DFT results

- YBiC₃N₆ (#8): r²SCAN average distance from the Bi site to its 7 nearest neighbors 2.502 Å